[transition-state theory on ωB97M-V//r2SCAN+rVV10] a-Al₂O₃ slab with 7.2 surface OH per nm², reaction PCl3 → PCl2(HO)* + Cl* (in which its P-Cl bond parts, with what it took from the surface in brackets), lateral cell area 1.11 nm², under 10 Pa of gas (remark: r2SCAN+rVV10 missed its lab check on sticking probabilities; a product has no bond to the surface, and might desorb; includes a surface proton's move; no saddle was found; one patch of a glass that a learned potential made; the product can fall back, so it assumes a further step that takes 1 s; the slab has a lower form): log10 of net reaction events per site per second at 150 °C, disregarding competing reactions = 3.2, log10 of net reaction events per site per second at 250 °C, disregarding competing reactions = 0.2, log10 of net reaction events per site per second at 350 °C, disregarding competing reactions = -1.9, log10 of net reaction events per site per second at 450 °C, disregarding competing reactions = -3.3
[transition-state theory on ωB97M-V//r2SCAN+rVV10] methylated amorphous SiO2 (a model of SiOCH), with 2.8 Si-CH3 and 1.4 OH per nm², carrying the product of O-H* + Ru(dmbd)(CO)3 → O-Ru(CO)3(dmbd·H)*, reaction Ru(CO)3(dmbd·H)* + H2 → RuH(CO)3(dmbd·H)* + H* (with that H on an atom that held the fragment), 1.45 nm² cell, gas at 10 Pa (remark: not checked against measurements; one patch of a glass that a learned potential made; the product can fall back, so it assumes a further step that takes 1 s; the slab may have a lower form; with estimated vibrations): log10 of net reaction events per site per second at 150 °C, disregarding competing reactions = -15.4, log10 of net reaction events per site per second at 250 °C, disregarding competing reactions = -14.4, log10 of net reaction events per site per second at 350 °C, disregarding competing reactions = -13.7, log10 of net reaction events per site per second at 450 °C, disregarding competing reactions = -13.3
[transition-state theory on rev-vdW-DF2//r2SCAN+rVV10] non-crystalline Si₃N₄ with 4.3 surface NH₂ and 4.3 surface NH per square nanometer, reaction N-H* + MoO2Cl2 → N-MoO2Cl* + HCl at a full inhibitor layer of CF3COOH (bound by CF3COOH + NH2* → C2O2F3* + NH3; 3.4 per nm²), less one molecule per cell,, lateral cell area 1.16 nm², under 10 Pa of gas (remark: not checked against measurements; its edge-sharing tetrahedra may be unusually reactive; one patch of a glass that a learned potential made; the slab has a lower form; with estimated vibrations): log10 of net reaction events per site per second at 250 °C, disregarding competing reactions = -3.7, log10 of net reaction events per site per second at 400 °C, disregarding competing reactions = -3.1, log10 of net reaction events per site per second at 550 °C, disregarding competing reactions = -2.6
[transition-state theory on r2SCAN+rVV10] clean ruthenium (0001) surface, reaction Ta(NtBu)(NMe2)3 → Ta(NtBu)(NMe2)2* + NMe2* (Ta(NtBu)(NMe2)3 = (tert-butylimido)tris(dimethylamido)tantalum) at a full inhibitor layer of aniline (bound by aniline → C6H6N* + ½ H2; 1.9 per nm²), lateral cell area 1.57 nm², under 10 Pa of gas (remark: not checked against measurements; from a constrained structure, not a true saddle; the product can fall back, so it assumes a further step that takes 1 s; with estimated vibrations): log10 of net reaction events per site per second at 150 °C, disregarding competing reactions = -8.1, log10 of net reaction events per site per second at 250 °C, disregarding competing reactions = -9.3, log10 of net reaction events per site per second at 350 °C, disregarding competing reactions = -10.8